DFT results

Q: What does SevenNet-0 (machine-learned potential) give for monoclinic SnZnO2 (space group Pm) (ε_biax = -0.75% in the (001) plane)?
A: The E(ε) − E(0) is 0.367 meV/atom and the mean in-plane normal stress in the tension-positive convention is -0.503 GPa.

Task: estimate the PBE result for rhombohedral Sn2ZnCdO6 (space group R3).
Answer: incompressibility 126 GPa

Q: What does PBEsol give for orthorhombic Sn4Cu (space group Ccce) (remark: without LO-TO splitting)?
A: The top zone-centre optical mode is 159 cm-1.

Task: estimate the PBEsol result for La2Ag3Ni3Al4 (space group Amm2) (remark: doubtful: it includes the strain energy of another functional's geometry).
Answer: formation energy from the elements -0.38 eV per atom